Calculated properties

Calculations on interstitial Al in Al4Ca in I4/mmm with r²SCAN (remark: not checked against measurements) yield a migration volume (in the basal plane) of 9.5 Å³, a Vineyard attempt frequency (in the basal plane) of 0.83 THz and a magnitude of the saddle's imaginary frequency (in the basal plane) of 0.6 THz.

With r²SCAN, we obtain for a Va_Pt center in diplatinum silicide in I4/mmm, #139 (remark: not checked against measurements) a migration volume (along c) of 4.6 Å³, a Vineyard attempt frequency (along c) of 14 THz and a magnitude of the saddle's imaginary frequency (along c) of 2.2 THz.

Calculations on a Va_Si center in dizirconium silicide in I4/mcm, #140 with r²SCAN (remark: not checked against measurements) yield a migration volume (along c) of 3.3 Å³, a Vineyard attempt frequency (along c) of 22 THz and a magnitude of the saddle's imaginary frequency (along c) of 5.4 THz.

Calculations on a Nbᵢ center in niobium disilicide in P6₂22, #180 with r²SCAN (remark: not checked against measurements) yield a migration volume (along c) of 1.3 Å³, a Vineyard attempt frequency (along c) of 100 THz and a magnitude of the saddle's imaginary frequency (along c) of 1.9 THz.

Calculations on Si–vacancy pair on the Hf sublattice in hafnium monosilicide in Pnma, #62 with r²SCAN (remark: not checked against measurements; a lower path may exist) yield a migration volume (along a) of 6.6 Å³, a Vineyard attempt frequency (along a) of 26 THz and a magnitude of the saddle's imaginary frequency (along a) of 2.2 THz.

Calculations on a Va_V center in vanadium disilicide in P6₂22, #180 with r²SCAN (remark: not checked against measurements; a lower path may exist; uses lower magnetic states in which it wasn't relaxed) yield a migration volume (in the basal plane) of 9.3 Å³, a Vineyard attempt frequency (in the basal plane) of 25 THz and a magnitude of the saddle's imaginary frequency (in the basal plane) of 3.7 THz.

Calculations on Mo–vacancy pair on the Al sublattice in MoAl₅ in R3̄c, #167 with r²SCAN (remark: not checked against measurements) yield a migration volume (in the basal plane) of 1.6 Å³, a Vineyard attempt frequency (in the basal plane) of 22 THz and a magnitude of the saddle's imaginary frequency (in the basal plane) of 3.2 THz.

With r²SCAN, we obtain for Os–vacancy pair on the Al sublattice in Al₃Os₂ in I4/mmm, #139 (remark: not checked against measurements; its lowest form is Os vacancy plus 2 × Os on Al's site; a lower path may exist; uses lower magnetic states in which it wasn't relaxed) a migration volume (along c) of 6.1 Å³, a Vineyard attempt frequency (along c) of 84 THz and a magnitude of the saddle's imaginary frequency (along c) of 4.9 THz.